Calculated properties

VCrCo2 intermetallic (P4/mmm, tetragonal) by r2SCAN meta-GGA -> resistivity times mean free path along worst axis 10.7 ×10⁻¹⁶ Ω m², spin polarisation of current 53 %
Hf2Co2Ni (Immm) by r2SCAN meta-GGA -> resistivity times mean free path along worst axis 19.7 ×10⁻¹⁶ Ω m²
Pt3Ga2As (Cmcm) by r2SCAN meta-GGA -> resistivity times mean free path along worst axis 14.4 ×10⁻¹⁶ Ω m²
Y2WCoSi2C (Cm, monoclinic) by r2SCAN meta-GGA -> resistivity times mean free path along worst axis 25.0 ×10⁻¹⁶ Ω m²
CuIrTeO6 (C2/c) by r²SCAN+U -> resistivity times mean free path along worst axis 103 ×10⁻¹⁶ Ω m², spin polarisation of current -100 %
CuMgSnS4 (Imma) by r2SCAN meta-GGA -> resistivity times mean free path along worst axis 29.9 ×10⁻¹⁶ Ω m²
Sc4Ru3Cu intermetallic (P4/mmm, tetragonal) by r2SCAN meta-GGA -> resistivity times mean free path along worst axis 13.0 ×10⁻¹⁶ Ω m²
ScRuIrGa intermetallic (Pmmm, orthorhombic) by r2SCAN meta-GGA -> resistivity times mean free path along worst axis 12.7 ×10⁻¹⁶ Ω m²